* cubic Mg3SiN (221) (space group Pm-3m): PBEsol surface energy per unit area 1.1 J/m2
* A15 Mo3Ir (111): PBEsol surface energy per unit area 3.2 J/m2